Calculated properties

crystal  space group  system  method  remark  result
β-Si<sub>3</sub>N<sub>4</sub>(0001) with 6.0 NH<sub>2</sub>/nm² and 6.0 NH/nm²  -  band of the symmetric N-H stretch of hydrogen-bonded NH2 bonded to Si (the lower in wavenumber of 2 such; 2 modes per cell) at the reacting site after the step N-MoF5* + NH3 → N-MoF4(NH2)* + HF (earlier: MoF6 binds at N-H and loses F as HF; one surface proton had also moved), 1.5 nm² cell  rev-vdW-DF2  the product may have lower forms  bond length averaged over the stretching bonds 1.024 Å
wurtzite GaN with Mg on 6.25% of the cation sites and Mo on 2.08% of the cation sites  -  stress-free, one quasi-random Ga44Mg3MoN48 cell  LDA  not checked against measurements  static dielectric constant in the c-plane, strain-clamped 10.37; static dielectric constant along c at fixed strain 11.81
a-In-Ga-O (cation ratio In:Ga = 1:1)  -  O atom (bonded to 2 In and 1 Ga at 1.83 to 2.13 Å), defect-free, quenched sample 2  HSE06 on r²SCAN geometries  such values missed their lab check; a learned potential made the glass  C_Q(¹⁷O) 5.77 MHz
free-standing θ-Al<sub>2</sub>O<sub>3</sub>(001) slab (C2/m) with 4 cation layers  -  indexed on a 11.8 × 2.9 × 5.6 Å cell, bare  r²SCAN+rVV10  not checked against measurements; it may have no barrier to the lower form; only metastable  cation Bader charge averaged over cation layer 1 on both sides (layer 1 = outermost) 2.49 e; cation Bader charge averaged over cation layer 2 on both sides (layer 1 = outermost) 2.50 e
α-quartz SiO<sub>2</sub>  -  S on the O site (S<sub>O</sub>), in its lowest form at each charge  HSE06  the supercell may bias an open shell's anisotropy; not checked against measurements  strain derivative of the defect formation energy, dE_f/dε, for biaxial tension in the (001) plane, q = +1, E<sub>F</sub> at the VBM -39 meV/%; strain derivative of the defect formation energy for uniaxial stress along [100] (tensile strain positive), charge state +1, E<sub>F</sub> at the VBM, minimum over defect orientations -43 meV/%; upper limit over orientations of the formation energy vs. tensile strain slope, uniaxial stress along [100], charge +1, Fermi energy at the valence band edge -2 meV/%
amorphous oxide with a metal composition of In:Ga:Zn = 2:3:1  -  O atom (bonded to 1 In and 2 Ga; 2.80 Å from the defect) at an O vacancy holding two H (charge +2; as one H on metal and a hydroxyl; the missing O was bonded to 2 In, 1 Ga and 1 Zn; nearest metals Ga at 1.8 Å, In at 2.2 Å, Zn at 2.5 Å, In at 2.5 Å and In at 3.6 Å)  LAK on r²SCAN geometries  such values missed their lab check; a learned potential made the glass  C_Q(¹⁷O) 4.57 MHz
vapor-phase ligand metathesis of NbF<sub>5</sub> with SiH<sub>2</sub>I<sub>2</sub> giving NbF<sub>4</sub>I and SiH<sub>2</sub>FI  -  -  transition-state theory with Eckart tunneling on ωB97M-V//ωB97X-D3(BJ)  not checked against measurements  log10 k at 100 °C (high-pressure limit, k in cm³ molecule⁻¹ s⁻¹) -21.8; log10 k at 200 °C (high-pressure limit, k in cm³ molecule⁻¹ s⁻¹) -20.3; log10 k at 300 °C (high-pressure limit, k in cm³ molecule⁻¹ s⁻¹) -19.3; log10 k at 400 °C (high-pressure limit, k in cm³ molecule⁻¹ s⁻¹) -18.6
Σ9(552)/(-1-12)[1-10] asymmetric tilt GB in fcc Rh  -  -  LAK + Landauer transport  the same calculation in r2SCAN missed its lab check  RA 0.397 fΩ m²; mean electron reflection probability for incidence from the (552) grain 47.5 %; mean electron reflection probability for incidence from the (-1-12) grain 48.3 %; area-normalized Landauer conductance 1.205 ×10¹⁵ S/m²
adsorbed Bi atom on suspended single-layer penta-PdSe<sub>2</sub>  -  -  dielectric-dependent range-separated hybrid r²SCAN  such values missed their lab check  donor level (+/0) above E<sub>v</sub> 0.82 eV; donor level (+/0) below E<sub>c</sub> 1.98 eV; (+1/0) charge transition level relative to the vacuum level -5.48 eV; acceptor level (0/-) above E<sub>v</sub> 2.06 eV; acceptor level (0/-) below E<sub>c</sub> 0.75 eV; (0/-1) charge transition level relative to the vacuum level -4.24 eV
an isolated pair of neutral Cu and Sb atoms  -  lowest electronic state found, relative to the separate atoms  scalar-relativistic MP2  not checked against measurements  interatomic potential energy U(r) at r = 0.7 Å 684.3 eV; interatomic potential energy U(r) at r = 0.8 Å 420.5 eV; interatomic potential energy U(r) at r = 0.9 Å 263.2 eV; interatomic potential energy U(r) at r = 1 Å 162.3 eV; interatomic potential energy U(r) at r = 1.1 Å 99.95 eV; interatomic potential energy U(r) at r = 1.2 Å 62.20 eV
loss of Br⁻ from GeBr<sub>2</sub> on gas-phase electron attachment to leave neutral GeBr  -  -  r²SCAN-D4//ωB97X-D3(BJ)  not checked against measurements  thermochemical onset at 0 K 0.19 eV
baddeleyite-type HfO<sub>2</sub>  -  S–F complex (S<sub>O</sub>–F<sub>i</sub>), charge +1, on the O site with 3 Hf at 2.04 to 2.14 Å  r²SCAN  such values missed their lab check, which had only other elements; the frozen core may make Hf's shifts 10 to 20% too large  Hf 4f initial-state CLS (binding-energy scale, perfect-crystal reference) of one atom at a distance of 2.0 Å from the defect centre 0.35 eV; Hf 4f initial-state CLS (binding-energy scale, perfect-crystal reference) of one atom at a distance of 2.2 Å from the defect centre 0.49 eV; Hf 4f initial-state CLS (binding-energy scale, perfect-crystal reference) of one atom at a distance of 2.6 Å from the defect centre 0.54 eV; Hf 4f initial-state CLS (binding-energy scale, perfect-crystal reference) of one atom at a distance of 3.4 Å from the defect centre 0.25 eV; Hf 4f initial-state CLS (binding-energy scale, perfect-crystal reference) of one atom at a distance of 4.0 Å from the defect centre 0.28 eV; Hf 4f initial-state CLS (binding-energy scale, perfect-crystal reference) of one atom at a distance of 4.2 Å from the defect centre 0.42 eV
gas-phase reaction SiH2Cl2 → SiH2Cl + Cl  -  -  a collision-limit estimate on CCSD(T)//PBE0-D3(BJ)  not checked against measurements  log10 k<sub>∞</sub> (s⁻¹), upper bound, 200 °C -33.1; log10 k<sub>∞</sub> (s⁻¹), upper bound, 300 °C -24.4; log10 k<sub>∞</sub> (s⁻¹), upper bound, 400 °C -18.2
Si  Fd-3m  Fe substituting for Si at the interstitial-type Frank partial, Burgers vector 1/3⟨111⟩, line along ⟨110⟩, fault plane (111), core structure: 5/7 ring, with every atom fourfold, one defect per 15.4 Å of line  r²SCAN  this method missed its lab check  defect–dislocation binding energy at midgap E<sub>F</sub>, q = 0 at the core and q = -1 in the bulk, positive for attraction 1.81 eV; segregation energy to the dislocation for charge state 0, sign chosen so that positive means attraction 1.86 eV
F⁻-induced scission of the Ge-H bond of GeH(GeH<sub>3</sub>)<sub>2</sub>-H (a Ge model cluster) in water  -  1 further explicit water, etchant at 1 mol/L, direct path with no adduct  LC-ωPBE-D3(BJ)/SMD//B3LYP-D4  this method missed its lab check; with so few waters the separated reactants lie too high, so the etchant seems too reactive; ωB97M-V's barriers for Ge and SiGe are far above those from measured etch rates  free energy of activation ΔG<sub>act</sub> (25 °C, max. rise from reactants or any prior minimum) 159.0 kJ mol⁻¹; log10(k<sub>Eyring</sub>/s⁻¹) per bond at 25 °C with 1 mol/L etchant -15.1
gaseous SnBr3I  -  name: tribromoiodotin  ωB97M-V//ωB97X-D3(BJ)  -  cation relaxation energy (E<sub>relaxed</sub> − E<sub>neutral</sub> geometry) -0.53 eV; change in anion energy upon geometry optimization from the neutral structure -0.98 eV